First-principles data

## CH3CH2C(O)CHCHCCHCH(ads) → CH3CH2C(O)CCHCCHCH(ads) + H(ads) on the Mo(110) surface
optB88-vdW//rev-vdW-DF2 results
remark: not checked against measurements
reaction energy (each species adsorbed separately): -0.44 eV

## the reaction CHCCHCCHCHO* + O* → CHCCHCCHCO* + OH* on Ru(0001)
r2SCAN+rVV10//rev-vdW-DF2 results
remark: not checked against measurements
reaction energy (each species adsorbed separately): 0.34 eV

## elementary step *H2O + *Cl → *HCl + *OH on the Si-terminated (011) surface of PtSi (b < a < c setting)
r2SCAN+rVV10//rev-vdW-DF2 results
remark: not checked against measurements
reaction energy (each species adsorbed separately): 0.48 eV

## pristine TiN(100), reaction SiMe2(NMe2)2 → SiMe2(NMe2)* + NMe2* (SiMe2(NMe2)2 = bis(dimethylamino)dimethylsilane), A = 1.16 nm² per cell
RPBE//r2SCAN+rVV10 results
remark: not checked against measurements
reaction energy (from the separated reactants to the adsorbed products, with the surface annealed): 0.97 eV

## the reaction Al(C2H5)* + H* → Al* + C2H6* on Al/Sc-terminated Al3Sc(111)
optB88-vdW//rev-vdW-DF2 results
remark: this method puts whole depositions too far uphill
reaction energy (each species adsorbed separately): 0.13 eV

## amorphous SiO2 with 4.1 OH per nm², reaction O-H* + Si2H6 → O-SiH2(SiH3)* + H2, 1.45 nm² cell
r2SCAN+rVV10 results
remark: not checked against measurements; one patch of a glass that a learned potential made; the slab has a lower form
reaction energy (from the separated reactants to the adsorbed products): -1.02 eV
reaction energy (from the separated reactants to the separated products): -0.98 eV
desorption energy of the gaseous product: 0.04 eV

## CH3CHCHC(CH3)O* → CH3CCHC(CH3)O* + H* on Al/Rh-terminated RhAl(110)
r2SCAN+rVV10//rev-vdW-DF2 results
remark: not checked against measurements
reaction energy (each species adsorbed separately): 0.21 eV

## reaction of adsorbed Ti(CH3CH(CH2)CH3)I3 with adsorbed H to give adsorbed TiI3 and CH3CH(CH3)CH3 on Al-terminated Al3Ti(110)
RPBE//rev-vdW-DF2 results
remark: this method puts whole depositions too far uphill
reaction energy (each species adsorbed separately): -1.20 eV

## BHOC(CH3)(CHC(CH3)(O))(a) → BOC(CH3)(CHC(CH3)(O))(a) + H(a) on cobalt(0001)
optB88-vdW//rev-vdW-DF2 results
remark: not checked against measurements
reaction energy (each species adsorbed separately): 0.06 eV

## reaction (Cp)* → cyclo[CCHCHCHCH]* + H* on Si-terminated ZrSi2(021) (axes c < a < b)
rev-vdW-DF2 results
remark: not checked against measurements
reaction energy (each species adsorbed separately): -0.56 eV

## porous OSG low-k dielectric (SiCOH) with Si:CH3 = 3:2 (represented by Si27C18O45H54), reaction Si-CH3 + HCl → Si-Cl + CH4 of one molecule with one Si-CH3 bond, lowest among the bonds of this kind examined
PBE0-D3(BJ) on r2SCAN+rVV10 geometries results
remark: the same calculation in r2SCAN+rVV10 missed its lab check on reaction energies; the glass is a bond-switching model
reaction energy (from the free gas and the empty glass, with the by-product removed to the gas, negative if favourable): -1.05 eV

## amorphous HfO2 with 6.7 OH per nm², reaction O-H* + HfCl4 → O-HfCl3* + HCl at a full inhibitor layer of bis(dimethylamino)dimethylsilane (bound by SiMe2(NMe2)2 + H* → SiC4H12N* + C2H7N; 1.7 per nm²), less one molecule per cell,, 1.19 nm² cell
r2SCAN+rVV10 results
remark: not checked against measurements; one patch of a glass that a learned potential made
reaction energy (from the separated reactants to the separated products): -1.19 eV